First-principles data

indium gallium oxide (amorphous, 2 In per 1 Ga), O atom (bonded to 4 In; 3.81 Å from the defect) at an O vacancy holding one H (charge +1; as H on metal; the missing O was bonded to 2 In and 1 Ga; nearest metals Ga at 1.9 Å, In at 2.3 Å, In at 2.6 Å, In at 3.2 Å and In at 3.4 Å)
functional: LAK on r2SCAN geometries
remark: such values missed their lab check; a learned potential made the glass
¹⁷O C_Q: -2.79 MHz